PBEsol gives zinc-blende ZnS a maximum phonon frequency at Γ (simulation cell) of 322.9 1/cm.

HSE06 gives the (11-20) surface of GaAlAsSb (P3m1) (8.4 Å film) an electron affinity of 3.66 eV.